Simulation summary

1. SmNi2Si2 [No. 139]: HSE06 density of states within about 0.4 eV of the Fermi level 0.575 states/eV per atom, spin polarisation near the Fermi level 60.82 %, largest spin moment on one atom 5.670 μB
2. RbNaCuSb [No. 11]: HSE06 mean electron mass 0.27 electron masses
3. 2H-copper aluminum oxide, (10-10) surface plane, 9.9 Å thin film: HSE06 calculated smallest direct gap 3.668 eV
4. Ca2Pt4ZnSi3 [No. 115], neutral V(Pt) (site 1 of 3), 40 atoms per supercell, pure elements as reference: SOGGA (remark: doubtful: it includes the strain energy of another functional's geometry) defect formation energy 1.94 eV
5. SiSTe [No. 2], Sb(Si), sublattice concentration 1/12: rev-vdW-DF2 substitution energy 1.38 eV
6. Sc6RuGa2 [No. 189], (10-10) surface plane, 19.8 Å thin film: BEEF-vdW work function 3.47 eV
7. TiPt7 [I4/mmm]: MACE-MPA-0 (machine-learned potential) energy of formation -0.48 eV per atom
8. Hf3Zr2Ge3 [P63/mcm], Ta substituting for Zr, 1 in 8: optB86b-vdW (remark: doubtful: it includes the strain energy of another functional's geometry) substitution energy 0.60 eV
9. Ca2RhAl3 [No. 194], (10-10) surface plane, 14.4 Å thin film: r2SCAN surface energy 0.96 J/m²
10. ScFeAl5 [P4/mmm], neutral Al vacancy (11-fold site), 28-atom cell: r2SCAN (remark: doubtful: the average over energy may be far from the value at the Fermi level itself, and can even change the other way) density of states within about 0.4 eV of the Fermi level 0.453 states/eV per atom
11. δ-manganese orthogermanate, (010) surface plane, 9.3 Å thin film: PBEsol (remark: not the ground state) density of states within about 0.2 eV of the Fermi level 0.200 states/eV per atom, spin polarisation near the Fermi level 63.92 %
12. LaCu2GaSn [No. 129], (100) surface plane, 6.6 Å thin film: r2SCAN+SOC density of states within about 0.2 eV of the Fermi level 0.792 states/eV per atom
13. CaI2 (calcium iodide) [No. 166], 2D form, 2 ML: PBEsol calculated band gap 3.75 eV [experiment: bulk CaI2 (P-3m1): band gap 6.0 eV]
14. HfGaAl2 [No. 69]: BEEF-vdW volume 17.4 Å³ per atom
15. IrInO4 [No. 109]: TM density of states within about 0.4 eV of the Fermi level 0.565 states/eV per atom
16. Ti3RuPd4 [No. 123], (110) surface plane, 9.0 Å thin film: HSE06 (remark: doubtful: it includes the strain energy of another functional's geometry) surface energy 1.88 J/m²
17. Sr4CaCdAl14 [I-42m]: vdW-DF (remark: doubtful: it includes the strain energy of another functional's geometry) energy of mixing from Sr2CaAl7 and Sr2CdAl7 in the P-4m2 structure 9.361 meV/atom
18. Sr2PdZn [No. 160], neutral Zn(Pd), 28-atom supercell: r2SCAN density of states within about 0.4 eV of the Fermi level 0.638 states/eV per atom
19. PdSn [No. 194], (10-10) surface plane, 14.1 Å thin film: r2SCAN+rVV10 density of states within about 0.2 eV of the Fermi level 0.512 states/eV per atom
20. Ba2CrNbO6 [No. 225]: rSCAN (remark: not the ground state) net moment 0.30 μB per atom
21. Rb2PdH4 [P42/mnm]: r2SCAN+D3(BJ) calculated smallest direct gap 3.318 eV
22. PbFCl-type calcium hydride chloride [No. 129], Se(Cl), sublattice concentration 1/16: r2SCAN net spin moment of the cell 1 μB, largest spin moment on one atom 0.573 μB
23. orthorhombic La2CoO4 [Cmce], neutral O vacancy (6-fold site), 28-atom cell: r2SCAN largest shift of a host atom 0.222 Å
24. MnNi3Zn2 [No. 123]: BEEF-vdW density of states within about 0.4 eV of the Fermi level 0.533 states/eV per atom, spin polarisation near the Fermi level -13.08 %, largest spin moment on one atom 3.460 μB